[DFT (r2SCAN)] rhombohedral InAl3O6 (R3): crystal density = 5.14 g/cm3, signed distance to the hull of all other phases (positive above) = 62 meV per atom, atomization energy per atom = 5.90 eV per atom
[DFT (r2SCAN)] cubic TiTaRu2 (Fm-3m): crystal density = 11.87 g/cm3, signed distance to the hull of all other phases (positive above) = 29 meV per atom, atomization energy per atom = 6.92 eV per atom, Fermi-level density of states = 0.78 per eV per atom
[DFT (PBEsol)] Zr2Sn (P63/mmc): crystal density = 7.79 g/cm3, signed distance to the hull of all other phases (positive above) = 16 meV per atom, Fermi-level density of states = 0.32 per eV per atom
[DFT (r2SCAN)] α-tin monoxide (P4/nmm): crystal density = 6.23 g/cm3, atomization energy per atom = 4.38 eV per atom [experimental value: density 6.446 g/cm³ (tetragonal), cohesive energy 837.1 kJ/mol (enthalpy of atomisation at 298.15 K)]
[DFT (r2SCAN)] orthorhombic Ba2VAs3 (Pnma): crystal density = 5.01 g/cm3, signed distance to the hull of all other phases (positive above) = 41 meV per atom, atomization energy per atom = 3.94 eV per atom
[DFT (r2SCAN)] monoclinic KCuU2V2O12 (P21/c): crystal density = 4.43 g/cm3, atomization energy per atom = 5.98 eV per atom
[DFT (r2SCAN)] hexagonal Nb3IrB4 (P-6m2): crystal density = 9.63 g/cm3, signed distance to the hull of all other phases (positive above) = 109 meV per atom, atomization energy per atom = 7.09 eV per atom, Fermi-level density of states = 0.43 per eV per atom
[DFT (r2SCAN)] Sr2LaSb3O11 (Pn-3): crystal density = 6.15 g/cm3, signed distance to the hull of all other phases (positive above) = 148 meV per atom, atomization energy per atom = 5.00 eV per atom
[DFT (r2SCAN)] Sr2Ca3Si2N6 (C2/m): crystal density = 3.68 g/cm3, signed distance to the hull of all other phases (positive above) = 32 meV per atom, atomization energy per atom = 4.96 eV per atom
[hybrid DFT (HSE06)] triclinic Ag8Mn7ThF48 (P-1): crystal density = 4.31 g/cm3, signed distance to the hull of all other phases (positive above) = 17 meV per atom
[r2SCAN+rVV10] RbAsS6 (Pc): crystal density = 2.64 g/cm3, signed distance to the hull of all other phases (positive above) = 45 meV per atom, atomization energy per atom = 3.15 eV per atom
[DFT (r2SCAN)] trigonal Zr5Hg2Tl2C2N2 (P-3m1): crystal density = 9.73 g/cm3, signed distance to the hull of all other phases (positive above) = 35 meV per atom, atomization energy per atom = 5.47 eV per atom, Fermi-level density of states = 0.48 per eV per atom
[DFT (r2SCAN)] orthorhombic Bi4ZnW3O16 (Ccc2): crystal density = 8.48 g/cm3, signed distance to the hull of all other phases (positive above) = 19 meV per atom, atomization energy per atom = 5.23 eV per atom
[DFT (r2SCAN)] monoclinic YSbO3 (P21/c): crystal density = 5.12 g/cm3, signed distance to the hull of all other phases (positive above) = 67 meV per atom, atomization energy per atom = 5.69 eV per atom
[r2SCAN+rVV10] cubic Cs3Ga9Al4As10 (Pm-3): crystal density = 4.94 g/cm3, signed distance to the hull of all other phases (positive above) = 73 meV per atom, atomization energy per atom = 3.32 eV per atom
[DFT (r2SCAN)] VMnSi4 (P6422): crystal density = 5.13 g/cm3, signed distance to the hull of all other phases (positive above) = 14 meV per atom, atomization energy per atom = 4.76 eV per atom
[DFT (r2SCAN)] Y2ZnF8 (P21/c): crystal density = 4.84 g/cm3, signed distance to the hull of all other phases (positive above) = 37 meV per atom, atomization energy per atom = 5.45 eV per atom
[DFT (r2SCAN)] hexagonal Hg4Hf5N4 (P63/mmc): crystal density = 14.42 g/cm3, signed distance to the hull of all other phases (positive above) = 54 meV per atom, atomization energy per atom = 5.22 eV per atom, Fermi-level density of states = 0.28 per eV per atom
[DFT (r2SCAN)] hexagonal AgSe (P63mc): crystal density = 6.05 g/cm3, signed distance to the hull of all other phases (positive above) = 194 meV per atom, atomization energy per atom = 2.61 eV per atom, Fermi-level density of states = 0.85 per eV per atom
[r2SCAN+rVV10] Ta6C2NCl6 (P-31m): crystal density = 8.77 g/cm3, atomization energy per atom = 6.34 eV per atom, Fermi-level density of states = 0.398 per eV per atom
[r2SCAN+rVV10] orthorhombic RbDy2CuS4 (Cmcm): crystal density = 5.46 g/cm3, signed distance to the hull of all other phases (positive above) = -31 meV per atom
[DFT (r2SCAN)] tetragonal CsCa3SiAs (P4/nmm): crystal density = 2.92 g/cm3, signed distance to the hull of all other phases (positive above) = 15 meV per atom, atomization energy per atom = 3.21 eV per atom
[DFT (r2SCAN)] monoclinic ScGe3Nb10S20 (C2/m): crystal density = 4.64 g/cm3, atomization energy per atom = 5.27 eV per atom, Fermi-level density of states = 0.139 per eV per atom
[DFT (r2SCAN)] Y2Mg2Ru (I4/mmm): crystal density = 4.56 g/cm3, signed distance to the hull of all other phases (positive above) = -8 meV per atom, atomization energy per atom = 3.84 eV per atom, Fermi-level density of states = 0.47 per eV per atom